Computed values

GeV2O4F2 [Pnma] was studied in DFT-HSE06, where its calculated smallest valence-to-conduction band separation at the same k-point equals 3.14 eV.